DFT results

With PBEsol, we obtain for a (11-20)-oriented rhombohedral Ag2ZrCl6 surface (R-3, rhombohedral) (9.9 Å thick film) a surface energy of 0.21 J/m^2.
With PBEsol, we obtain for the (110) surface of Sr3Al2Ge4 (C2/m) (15.8 Å film) a surface energy of 0.82 J/m^2.
With SevenNet-l3i5 (machine-learned potential), we obtain for a (0001)-oriented rhombohedral VMo6 surface (R-3m, rhombohedral) (6.3 Å thick film) a surface energy of 3.00 J/m^2.
Calculations on a (1 1 0)-oriented monoclinic Co3CuAl4 surface (P2/m, monoclinic) (9.2 Å thick film) with PBEsol yield a surface energy of 1.98 J/m^2.